DFT results

compound & space group & method & result \\
\hline
ScMn2Pt9 & P4/mmm & r²SCAN & Mn–Pt nearest-neighbor distance 2.76 Å; Pt–Pt nearest-neighbor distance 2.76 Å; Sc–Pt nearest-neighbor distance 2.78 Å \\
sodium yttrium chromium sulfide (Na3YCr2S6) & C2/m, no. 12 & r²SCAN & convex hull distance ΔE_hull 41 meV atom⁻¹; cohesive energy of the solid 4.19 eV per atom; ρ_calc 3.23 g/cm^3 \\